Computed values

r²SCAN run on Y2MgSn intermetallic (P4/mmm) finished: nearest neighbours (Y–Mg) = 3.30 Å, nearest neighbours (Y–Sn) = 3.30 Å
r²SCAN run on MgTaF6 (magnesium tantalum fluoride) (P-1) finished: nearest neighbours (Mg–F) = 1.98 Å, nearest neighbours (Ta–F) = 1.98 Å
r2SCAN+U run on LiCrF4 (I41md) finished: nearest neighbours (Cr–F) = 1.86 Å, nearest neighbours (Li–F) = 1.94 Å
r²SCAN run on Ca2AgIn5 intermetallic (I4/mmm) finished: nearest neighbours (Ca–Ag) = 3.25 Å, nearest neighbours (Ca–In) = 3.25 Å, nearest neighbours (In–In) = 3.25 Å
r2SCAN+U run on Rb2Tl3PuO6 (C2/m) finished: nearest neighbours (Pu–O) = 1.94 Å, nearest neighbours (Tl–O) = 2.46 Å, nearest neighbours (Rb–O) = 2.80 Å
r²SCAN run on Y3InGa3 intermetallic (C2/m) finished: nearest neighbours (Ga–Ga) = 2.53 Å, nearest neighbours (In–Ga) = 2.70 Å, nearest neighbours (Y–Ga) = 3.03 Å
r²SCAN run on CaPd2F11 (calcium palladium fluoride) (I4/mcm) finished: nearest neighbours (Pd–F) = 1.82 Å, nearest neighbours (Ca–F) = 2.38 Å
r²SCAN run on SnNb(PO4)2 (C2/m) finished: nearest neighbours (P–O) = 1.50 Å, nearest neighbours (Nb–O) = 1.96 Å, nearest neighbours (Sn–O) = 2.49 Å
r2SCAN+U run on MgFeTi(PO4)3 (R3c) finished: nearest neighbours (P–O) = 1.51 Å, nearest neighbours (Ti–O) = 1.87 Å, nearest neighbours (Fe–O) = 1.91 Å, nearest neighbours (Mg–O) = 2.12 Å
r2SCAN+rVV10 run on ordered In1.75Ga0.25Bi (C2/m) finished: nearest neighbours (In–Ga) = 2.76 Å, nearest neighbours (In–Bi) = 3.05 Å, nearest neighbours (In–In) = 3.06 Å
r2SCAN+rVV10 run on ordered Cs0.5Li0.5CdBr3 (C2/c) finished: nearest neighbours (Cd–Br) = 2.62 Å, nearest neighbours (Li–Br) = 2.69 Å, nearest neighbours (Cs–Br) = 3.59 Å
r²SCAN run on La6FeCoIn2 intermetallic (I4mm) finished: nearest neighbours (La–Fe) = 2.35 Å, nearest neighbours (La–Co) = 2.60 Å, nearest neighbours (La–In) = 3.71 Å